BaRb4As2Se (I4/mcm)
functional: hybrid DFT (HSE06)
calculated direct band gap: 1.52 eV

CoSr2H6 (Fm-3m)
functional: DFT (r2SCAN)
ρ: 3.94 g/cm^3
crystal binding energy relative to isolated atoms: 3.05 eV/atom
DOS(E_F): 0.11 per eV per atom

LaV3O9 (P21/m)
functional: DFT (r2SCAN)
static ε_r: 13.9

Nb2Te (P4/nmm)
functional: r²SCAN+rVV10
majority-minus-minority spin polarisation of the current: 0.0 %
RMS Fermi velocity v_F,rms: 2.60 10⁵ m/s
ħω_p (minimum over directions): 1.78 eV
ρ_0λ: 24.6 10⁻¹⁶ Ω m²
resistivity–mean free path product along the most favorable axis: 21.6 10⁻¹⁶ Ω m²
resistivity–mean free path product along the least favorable axis: 34.2 10⁻¹⁶ Ω m²

matlockite-type BiOI
functional: r²SCAN+rVV10
calculated difference between the minimum direct gap and the fundamental band gap of the freestanding monolayer: 0.42 eV
isolated-layer ionization energy IE (work function if metallic): 6.59 eV
vacuum potential step across an isolated monolayer: 0.00 eV
calculated bandgap difference ΔE_g (isolated layer minus bulk crystal): 0.02 eV
total magnetic moment per area of an isolated single layer: 0 μB per nm²

ThMn2AlSi2 (Cmmm)
functional: DFT (r2SCAN)
volume: 16.4 Å³ per atom

La3PtIn5 (P-62m)
functional: DFT (r2SCAN)
magnetic moment: 0.00 Bohr magnetons per atom

cubic antiperovskite InNi3C
functional: DFT (r2SCAN)
mean absorption cross section per unit volume of a small sphere in water at wavelengths from 700 to 1350 nm: 8.3 μm² per μm³
mean absorption cross section per unit volume of a small sphere in water at wavelengths from 400 to 700 nm: 17.5 μm² per μm³